Simulation summary

When C_Si substitution at the coincidence-site-lattice interface between tetragonal MoSi2(110) and a graphene bilayer (one solute atom per 0.71 nm², matched at 4:13 surface cells, rotated by 13.9°, graphene strained by 2.1% and 1.8%) is calculated with r2SCAN+rVV10 (remark: the same calculation in r2SCAN missed its lab check; an idealized interface, with no sites tried inside the graphene), the Rice-Wang change in the work of separation per solute atom (negative if embrittling) (solute on the MoSi2 fracture surface) is 0.05 eV and the change in the work of separation per area (solute on the MoSi2 fracture surface) is 0.01 J/m². When antiparallel bilayer CdBr2 with AbC AcB stacking (sites lettered from the bottom, anions in capitals) is calculated with LDA (remark: not checked against measurements), the valence band maximum relative to the vacuum above is -7.200 eV and the conduction band minimum relative to the vacuum above is -4.213 eV. We ran r2SCAN+rVV10 on the reaction O-H* + O-Si(SiCl3)Cl2* → (O)2Si(SiCl3)Cl* + HCl (later ligand exchange; following O-H* + Si2Cl6 → O-Si(SiCl3)Cl2* + HCl; the grafted Si is bonded to one OH of the surface; SiCl3 = trichlorosilyl) on hydroxylated m-HfO2(-111) slab carrying 2.3 terminal OH and 2.3 bridging OH groups per square nanometre (1.31 nm² cell) (remark: this method missed its lab check on barriers; a surface group had already gained or lost an atom, unlike in the equation; the saddle covers only part of the step; the starting fragment isn't quite the equation's) and found that its activation barrier is 0.75 eV and its overall barrier (largest rise from any state to a later one, desorption included) is 1.31 eV. When an added Sn atom in Ti5Si3 (pentatitanium trisilicide) (P63/mcm) (having taken the site of one Si, which it pushed off) is calculated with r²SCAN, the magnetic moment of Sn is 0 μB, the relaxation volume is 22.2 Å³, the shortest Sn-Ti distance is 2.69 Å and the shortest Sn-Si distance is 3.02 Å. We ran a mean-field microkinetic model on RPBE//rev-vdW-DF2 (worse than guessing on published processes) on Ni deposition on the (111) face of Ni via thermal ALD half-cycles of Ni(acac)2 and O3 (doses: 10 Pa for 2 s then 100 Pa for 10 s, with 5 s purges, acac: acetylacetonate) (remark: this model missed its lab check; the growth of metal is probably false, as such processes give oxides; the model has no sink for the precursor's carbon, so any that stays limits growth; saturation is unsure, as dense layers rebuild the surface; no growth of Ni, with solid NiO favoured; that may be false, as this functional puts deposition too far uphill) and found that its net Ni growth per cycle (100 °C) is 0.00 atoms/nm² and its net Ni growth per cycle (200 °C) is 0.00 atoms/nm². We ran r2SCAN with semicore states on an O atom (bonded to 3 In and 1 Ga at 1.94 to 2.22 Å) in amorphous indium-gallium oxide (3:1 In:Ga) (defect-free, quenched sample 5) (remark: such values missed their lab check; a learned potential made the glass) and found that its quadrupole coupling C_Q of ¹⁷O is -1.53 MHz. We ran ωB97M-V/SMD//B3LYP-D4 on the aqueous oxidation of the Si-Si bond of Si(OSiH3)(SiH3)(OH)-SiH3 (a cluster model of silicon with oxygen) by peracetic acid (3 further explicit waters, etchant at 1 mol/L, multistep oxidation) (remark: this method missed its lab check) and found that its log10 of the Eyring rate per bond in s⁻¹ (25 °C, 1 mol/L of etchant) is -1.2 and its log10 of the second-order Eyring rate constant per bond in L mol⁻¹ s⁻¹ (25 °C, dilute limit) is -1.2. When an O atom (bonded to 1 Ga and 3 Zn; 3.83 Å from the defect) at interstitial H (charge +1; as a hydroxyl; nearest metals Zn at 2.4 Å, Zn at 2.5 Å, Zn at 2.6 Å, Zn at 2.6 Å and Ga at 2.8 Å) in amorphous gallium-zinc oxide (1:5 Ga:Zn) is calculated with LAK on r2SCAN geometries (remark: such values missed their lab check; a learned potential made the glass), the quadrupole coupling C_Q of ¹⁷O is -2.23 MHz.